Computed values

Calculations on a neutral In-on-As antisite (site 2 of 2) in In₃P₂As (Pm, no. 6) (24-atom cell, from the pure elements) with MS1 (remark: doubtful: it includes the strain energy of another functional's geometry) yield a formation energy of 2.18 eV.
With PET-OMat-S (machine-learned potential), we obtain for the (10-10) facet of Mg₃PdAl₃Ge₂ (P-62m, no. 189) (5.8 Å film) a surface energy of 0.87 J/m2.
With r²SCAN+SOC, we obtain for the neutral Sc vacancy (13-fold site) in Sc₃Se (P1, no. 1) (32-atom cell) a density of states within about 0.4 eV of the Fermi level of 1.078 states/eV per atom.
With DFT-LDA, we obtain for F substituting for O in Y4O (Pm-3m) (1 in 8) a density of states within about 0.4 eV of the Fermi level of 1.176 states/eV per atom.